Calculated properties

formula & symmetry & system & method & lowest q = 0 optical phonon frequency ν$_{opt}$ (minus sign if imaginary) [cm⁻¹] \\
\hline
2H-CuInO$_{2}$ & - & biaxial ε$_{∥}$ = -1%, (0001) plane & DFT-PBEsol & 36.32 \\
GeSi$_{7}$ & #215 & - & DFT-PBE & 118.5 \\
Cd2ZnSeTe2 & P3m1 & +0.75% biaxial strain in the (0001) plane & Stillinger-Weber (force field) & 46.95 \\
Ga$_{3}$AlAs$_{4}$ & #8 & biaxial ε$_{∥}$ = -0.5%, (001) plane & MACE-MPA-0 (machine-learned potential) & 63.92 \\
GeS & - & 2D form, in-plane strain: +3%, biaxial & DFT-PBE & 90.68 \\
ZrTi$_{2}$ & #191 & biaxial ε$_{∥}$ = +1.5%, (0001) plane & DFT-PBE & 117.8 \\
TiZrS$_{4}$ & #156 & +1.5% [11$\bar{2}$0] uniaxial strain, lateral dimensions fixed & PBE+D3(BJ) & -36.81 \\
InTe & #58 & - & DFT-PBEsol & 14.96 \\
GaInSb$_{2}$ & #156 & - & PET-MAD-S 1.6 (machine-learned potential) & 40.79 \\
HfTi$_{3}$Al$_{2}$C$_{2}$ & #156 & - & MACE-MPA-0 (machine-learned potential) & 72.20 \\
GaAl$_{2}$SbAs$_{2}$ & #119 & under 4 GPa pressure & DFT-PBE & 60.90 \\
KBrF$_{6}$ & #148 & - & SevenNet-l3i5 (machine-learned potential) & 14.18 \\